Computed values

Compound & Space group & Case & Theory & Remark & Result \\
\hline
MgAl2SnO6 & R3 & - & MACE-MPA-0 (machine-learned potential) & - & bulk modulus B 178 GPa \\
HfZrPd12In2 & I4/mmm & - & WC & - & N(E) within ~0.4 eV of E$_F$ 0.466 states/eV per atom \\
Ga$_3$SeS$_2$ & Cm & atomically thin sheet, 1-layer & rVV10 & - & average electron effective mass 0.18 m₀ \\
SrLaSi$_3$ & Cmcm & (1 0 0) facet, thickness t = 9.0 Å & HSE06 hybrid DFT & doubtful & N(E) within ~0.2 eV of E$_F$ 0.605 states/eV per atom \\